WC predicts that tetragonal V2MnFe in P4/mmm has an electronic density of states near the Fermi level (within about 0.2 eV) of 0.917 states/eV per atom, a mean Fermi speed of 2.486 10⁵ m/s, an electron spin polarization in an energy window around E_F of 47.37 % and a highest spin moment of any atom of 0.794 Bohr magnetons. LDA (VWN) gives alpha-Ti in P63/mmc (+0.8% biaxial strain in the (0001) plane) an electronic density of states near the Fermi level (within about 0.2 eV) of 1.098 states/eV per atom. PBEsol predicts that Ti2CN in R-3m (+2% biaxial strain in the (0001) plane) has an electronic density of states near the Fermi level (within about 0.2 eV) of 0.325 states/eV per atom, a mean Fermi speed of 5.935 10⁵ m/s, a ΔE vs. the undeformed cell of 13.75 meV per atom and an average in-plane normal stress (+ tensile, − compressive) of 11.38 GPa. LDA gives hexagonal Ni2Ge in P63/mmc an electronic density of states near the Fermi level (within about 0.2 eV) of 0.598 states/eV per atom. LDA gives Mg2AuAg in Fm-3m (-1.5% biaxial strain in the (111) plane) an electronic density of states near the Fermi level (within about 0.2 eV) of 0.257 states/eV per atom, a mean Fermi speed of 12.93 10⁵ m/s and an average in-plane normal stress (+ tensile, − compressive) of -3.148 GPa. LDA (VWN) predicts that tetragonal Ti2CS2 in I4/mmm (remark: doubtful) has an electronic density of states near the Fermi level (within about 0.2 eV) of 0.283 states/eV per atom. PBE gives hexagonal CuFeP in P-62m (at 4 GPa) an electronic density of states near the Fermi level (within about 0.2 eV) of 0.524 states/eV per atom, an electron spin polarization in an energy window around E_F of 7.94 % and a highest spin moment of any atom of 1.855 Bohr magnetons. PBE gives tetragonal Ca2FeMoBi4 in P-4m2 (at 4.5 GPa) an electronic density of states near the Fermi level (within about 0.2 eV) of 0.587 states/eV per atom, an electron spin polarization in an energy window around E_F of -15.35 % and a highest spin moment of any atom of 2.395 Bohr magnetons. WC predicts that tetragonal Ni2SeO in P4/mmm (at 7.5 GPa) has an electronic density of states near the Fermi level (within about 0.2 eV) of 0.846 states/eV per atom, a mean Fermi speed of 4.725 10⁵ m/s and a highest spin moment of any atom of 0.001 Bohr magnetons. PBE predicts that tetragonal MoCu in P4/mmm has an electronic density of states near the Fermi level (within about 0.2 eV) of 0.684 states/eV per atom and a mean Fermi speed of 5.671 10⁵ m/s. PBE gives HfZrTi2Si4 in Pm an electronic density of states near the Fermi level (within about 0.2 eV) of 0.296 states/eV per atom. PBE gives orthorhombic Ni2CuSn in Ama2 (+2.4% biaxial strain in the (001) plane) an electronic density of states near the Fermi level (within about 0.2 eV) of 0.614 states/eV per atom.